Calculated properties

r2SCAN predicts that Cu5Sn4 in C2 (slab: large) (remark: −1.05 eV and −0.90 eV on other faces) has an adsorption energy of CO by r2SCAN of -0.83 eV.
r2SCAN predicts that the (110) surface of ScMgPt2 in Fm-3m (slab: large) has an adsorption energy of CO by r2SCAN of -1.43 eV.
r2SCAN predicts that an YIr2Si2(001) slab in I4/mmm (slab: large) has an adsorption energy of CO by r2SCAN of -1.86 eV.
r2SCAN gives a Sc2Ru3Sn2(001) slab in I4/mmm (slab: large) an adsorption energy of CO by r2SCAN of -0.17 eV.